Calculated properties

1. Nb<sub>24</sub>Al<sub>27</sub>Co (R-3m): GGA-PBEsol density of states within about 0.4 eV of the Fermi energy 0.576 states/eV per atom
2. BaZrO<sub>3</sub> (I4/mcm), Ga<sub>Zr</sub>, substitution level 1/6: DD-RSH-CAM (remark: doubtful) net magnetic moment of the simulation cell (spin only) 1 μB